Computed values

[r2SCAN meta-GGA] Ni3B in Pnma, interstitial Cu: net cell magnetic moment change ΔM for one added Cu atom = 0.00 μ_B
[r²SCAN+rVV10] CdSTe4Zn4 in Imm2, orthorhombic, Cu interstitial: net cell magnetic moment change ΔM for one added Cu atom = 0.00 μ_B
[r2SCAN meta-GGA] cobalt monoboride in Pnma, orthorhombic, Cu interstitial: net cell magnetic moment change ΔM for one added Cu atom = 0.36 μ_B
[r2SCAN meta-GGA] tetragonal cadmium diphosphide, Cu interstitial: net cell magnetic moment change ΔM for one added Cu atom = 0.00 μ_B